Simulation summary

grain-boundary Ag in fcc Cu (Σ9 asymmetric tilt, planes (111)/(-1-15), axis [1-10]), solute coverage of one atom per 1.00 nm² by r²SCAN (remark: not checked against measurements) -> surface segregation energy from a substitutional site in bulk Cu, solute at its most stable site on either fracture surface (negative if bound) -0.77 eV
formation of [Au(C<sub>3</sub>H<sub>4</sub>N<sub>2</sub>)(H<sub>2</sub>O)<sub>3</sub>]³⁺ from [Au(H<sub>2</sub>O)<sub>4</sub>]³⁺ and C<sub>3</sub>H<sub>4</sub>N<sub>2</sub> in water with loss of H<sub>2</sub>O, ligand, in any protonation state: pyrazole by PBE0-D3(BJ)/SMD//B3LYP-D4 with 12 explicit outer waters (remark: the same calculation in ωB97M-V/SMD missed its lab check; the method's mean absolute error on like measurements is 2.2 log units) -> decadic logarithm of the complexation constant at 25 °C 9.9
gas-phase dissociation Ti(NH2)2(NMe2)⁻ → Ti(NH2)2 + NMe2⁻ by ωB97M-V//ωB97X-D3(BJ) (remark: not checked against measurements; a ground state's spin is unsure; spin-contaminated; the ion is at best metastable) -> 0 K dissociation energy 3.00 eV
clean molybdenum (110) surface, reaction Co(C5H5)(CO)* → Co(C5H5)* + CO* (further dissociation; following CoCp(CO)2 → Co(C5H5)(CO)* + CO*; the grafted Co is bonded to three Mo of the surface), 1.12 nm² surface cell by RPBE//r2SCAN+rVV10 (remark: not checked against measurements) -> reverse reaction barrier 0.08 eV
three-coordinate P bonded to three Si atoms in place of a dangling-bond C near the boundary between SiO<sub>2</sub> and the ±(0001) faces of 4H-SiC, 1.0 Å into the 4H-SiC from its (000-1) carbon-face interface with SiO<sub>2</sub> (interface 2) by r²SCAN (remark: one site in one model; shallow levels aren't counted) -> energetically favoured defect charge q throughout the energy gap of 4H-SiC 0.00 e
a regular Si-O bond near the interface of HfO2/SiO2 on Si(001), 1.7 Å into the amorphous SiO2 from interface 1, the upper (001) face of Si against SiO2, total charge 0, reaction: among the atoms of Si-O + H2O, a step that breaks Hf-O and O-H and forms O-H and Si-O by r²SCAN (remark: one path at one site in one model; not checked against measurements) -> reaction energy 2.39 eV
2H-tungsten diselenide [P6<sub>3</sub>/mmc], substitutional N impurity at the Se site paired with a Se vacancy, 2H polytype, at the measured lattice, charge -1, atom: N with 3 W at 1.99 to 2.05 Å, part of the defect by HSE06 ΔSCF on r2SCAN geometries (remark: such values missed their lab check; the ground state's spin is unsure) -> N 1s BE shift referenced to the nitrogen-on-selenium defect with charge -1 0.13 eV
Hf(NEt2)4 adsorbed on amorphous HfO2 with 6.7 OH per nm², coverage 0.42 per nm², reacted: HfC16H41N4 (with H from the surface, on O) by HSE06-D3//r2SCAN+rVV10 (remark: not checked against measurements; one small patch, and a learned potential made the glass; other products may be lower) -> ΔE<sub>ads</sub>, reactive, from the gas phase (exothermic < 0) -2.29 eV